First-principles data

crystal	symmetry	system	theory	remark	result
CsO$_2$Cl	C2/c	-	PBEsol	-	average distance from each atom to its closest neighbor 1.929 Å; Cs-site bond length averaged over the 6 nearest neighbours 3.075 Å
LiF2	P-1	-	r2SCAN	without LO-TO splitting	highest-frequency Γ mode without LO–TO splitting 839 1/cm
NaBrF$_2$	P6$_3$/mmc	under 12 GPa pressure	PBEsol	-	lowest ω$_{opt}$(Γ) (< 0 if imaginary) -90.80 1/cm
HfNb2WN4	Pmm2	-	optB88-vdW	-	N(E) within ~0.2 eV of E$_F$ 0.214 states/eV per atom
BeZn$_3$Te$_4$	P$\bar{4}$3m	biaxially strained by +1.5% in the (111) plane	PBEsol	-	computed minimum direct band gap 1.555 eV
In$_4$Ga$_2$P$_3$As$_3$	P3m1	under 2 GPa pressure	PBEsol	-	lowest ω$_{opt}$(Γ) (< 0 if imaginary) 29.30 1/cm
Fe$_5$Ir	C2/m	-	MACE-MPA-0 (machine-learned potential)	without LO-TO splitting	highest-frequency Γ mode without LO–TO splitting 266 1/cm
SrPbCl4	R-3m	1 + 1 superlattice	r2SCAN	doubtful	directional harmonic mean hole mass ⟨1/m$_h$*⟩⁻¹ 1.115 m₀